| crystal | space group | theory | result |
|---|---|---|---|
| Ba₄Pd₃ | I4̄3d, No. 220 | r²SCAN | mean Bader basin volume (Ba) 30.0 Å³; mean Bader basin volume (Pd) 38.8 Å³ |
| SiSeS | P21/c | r²SCAN+rVV10 | mean Bader basin volume (Si) 7.1 Å³; mean Bader basin volume (Se) 35.6 Å³; mean Bader basin volume (S) 32.3 Å³ |
| HfVCu₂Ge₄ | P4mm, No. 99 | r²SCAN | mean Bader basin volume (Hf) 13.8 Å³; mean Bader basin volume (V) 11.0 Å³; mean Bader basin volume (Cu) 12.4 Å³; mean Bader basin volume (Ge) 17.7 Å³ |
| AgNiF₃ | Cmcm, No. 63 | r²SCAN+U | mean Bader basin volume (Ag) 16.9 Å³; mean Bader basin volume (Ni) 8.6 Å³; mean Bader basin volume (F) 11.6 Å³ |
| YGa2Sn | P4/mmm | r²SCAN | mean Bader basin volume (Y) 15.9 Å³; mean Bader basin volume (Ga) 21.6 Å³; mean Bader basin volume (Sn) 26.6 Å³ |
| RbPbYO₃ | P2₁/m, No. 11 | r²SCAN+rVV10 | mean Bader basin volume (Rb) 24.2 Å³; mean Bader basin volume (Pb) 24.2 Å³; mean Bader basin volume (Y) 12.7 Å³; mean Bader basin volume (O) 15.9 Å³ |
| Cm4Zr3TiO14 | R-3m | r²SCAN | mean Bader basin volume (Cm) 17.0 Å³; mean Bader basin volume (Zr) 10.1 Å³; mean Bader basin volume (Ti) 7.0 Å³; mean Bader basin volume (O) 13.6 Å³ |
| K₂SrFeO₄ | I4̄, No. 82 | r²SCAN+U | mean Bader basin volume (K) 19.3 Å³; mean Bader basin volume (Sr) 18.5 Å³; mean Bader basin volume (Fe) 10.0 Å³; mean Bader basin volume (O) 17.7 Å³ |
| La₄AsPTe₂ | P2/m, No. 10 | r²SCAN+rVV10 | mean Bader basin volume (La) 23.7 Å³; mean Bader basin volume (As) 35.4 Å³; mean Bader basin volume (P) 33.6 Å³; mean Bader basin volume (Te) 42.2 Å³ |
| CaBr4 | P-1 | r²SCAN+rVV10 | mean Bader basin volume (Ca) 14.0 Å³; mean Bader basin volume (Br) 34.7 Å³ |
| C₁₁H₁₇ClO₂ | P1̄, No. 2 | r²SCAN+rVV10 | mean Bader basin volume (C) 8.0 Å³; mean Bader basin volume (H) 6.2 Å³; mean Bader basin volume (O) 15.9 Å³; mean Bader basin volume (Cl) 31.8 Å³ |
| ZrNi2Rh | P4/mmm | r²SCAN | mean Bader basin volume (Zr) 11.9 Å³; mean Bader basin volume (Ni) 12.9 Å³; mean Bader basin volume (Rh) 17.1 Å³ |